Simulation summary

* Ga4Al4Sb5As3 (P3m1), -2.25% biaxial strain in the (11-20) plane: optPBE-vdW strain energy 9.751 meV per atom, ⟨σ_∥⟩ (tension positive) -2.508 GPa
* CuAuInAlTe4 (No. 82), (110)-plane biaxial strain: -0.8%: r²SCAN+rVV10+SOC strain energy 1.115 meV per atom, ⟨σ_∥⟩ (tension positive) -0.756 GPa
* CrMoPt2Ni12 (No. 65), shear strain of +3% between the [001] and [010] directions: MACE-MPA-0 (machine-learned potential) strain energy 1.942 meV per atom, shear stress 1.726 GPa
* LiCa2AgCl6 (R3), +2% biaxial strain in the (0001) plane: PBEsol strain energy 1.933 meV per atom, ⟨σ_∥⟩ (tension positive) 0.829 GPa
* beta1-Cu3Al (Fm-3m), +1% uniaxial strain along [111], other dimensions held: EAM (force field) strain energy 1.096 meV per atom, tension-positive uniaxial stress 2.935 GPa
* C6H8O4 (P1), +3.6% biaxial strain in the (010) plane, other dimensions held: rVV10 strain energy 3.321 meV per atom, ⟨σ_∥⟩ (tension positive) 1.500 GPa
* Pb2SeS (No. 123), (001)-plane biaxial strain: +1.5%: MACE-MPA-0 (machine-learned potential) strain energy 4.304 meV per atom, ⟨σ_∥⟩ (tension positive) 1.531 GPa
* Zr4Ti2BSb2 (Amm2), +1% biaxial strain in the (100) plane: SevenNet-l3i5 (machine-learned potential) strain energy 1.313 meV per atom, ⟨σ_∥⟩ (tension positive) 1.108 GPa
* tetragonal TaRu, (100)-plane biaxial strain: -1%: MACE-MPA-0 (machine-learned potential) strain energy 2.845 meV per atom, ⟨σ_∥⟩ (tension positive) -2.698 GPa
* SiO2 (No. 9), shear strain of +1.5% between the [010] and [001] directions: PBEsol strain energy 0.262 meV per atom, shear stress 0.363 GPa
* BaCuBiS3 (No. 11), +0.75% strain applied along the [010] axis: MACE-MPA-0 (machine-learned potential) strain energy 0.318 meV per atom, tension-positive uniaxial stress 0.520 GPa
* CdHg3Zn4Se8 (P3m1), -1.6% biaxial strain in the (10-10) plane: PBEsol strain energy 3.422 meV per atom, ⟨σ_∥⟩ (tension positive) -1.372 GPa
* NaCaLuH6 (No. 174), (11-20)-plane biaxial strain: +1.6%: optB86b-vdW strain energy 1.792 meV per atom, ⟨σ_∥⟩ (tension positive) 1.865 GPa
* Na5HF4 (No. 12), (010)-plane biaxial strain: +0.5%: r2SCAN strain energy 0.102 meV per atom, ⟨σ_∥⟩ (tension positive) 0.484 GPa
* AuCu I, under biaxial strain of -4.5% in the (100) plane, other dimensions fixed: MACE-MPA-0 (machine-learned potential) strain energy 63.38 meV per atom, ⟨σ_∥⟩ (tension positive) -17.25 GPa
* Na2ScBiSe2S2 (No. 10), (001)-plane biaxial strain: +1%: SevenNet-0+D3(BJ) (machine-learned potential) strain energy 1.211 meV per atom, ⟨σ_∥⟩ (tension positive) 0.837 GPa